Calculated properties

HSE06 predicts that Ca on Al's site next to Zr on Al's site in wurtzite AlN [P63mc] has a net spin moment (charge +2) of 2 μB, a net spin moment (charge +1) of 1 μB, a net spin moment (charge 0) of 0 μB and a net spin moment (charge -1) of 1 μB. HSE06 gives C on Al's site next to Cl on O's site in α-Al2O3 [R-3c] (remark: C_Al–Cl_O(-4) can rearrange into a lower defect; C_Al–Cl_O(-4) has rearranged away from the named sites; C_Al–Cl_O(-4) may not be converged; C_Al–Cl_O can rearrange into a lower defect) a net spin moment (charge -4) of 0 μB. HSE06 gives a defect pair of a S substitutional on O and a Sn substitutional on Zn in B4 zinc monoxide a net spin moment (charge +2) of 0 μB and a net spin moment (charge 0) of 0 μB. HSE06 gives F on O's site next to Ga on Hf's site in HfZrO4 [Pc] (an ordered alloy) (remark: the host may rearrange around F_O–Ga_Hf(-2)) a net spin moment (charge -2) of 0 μB.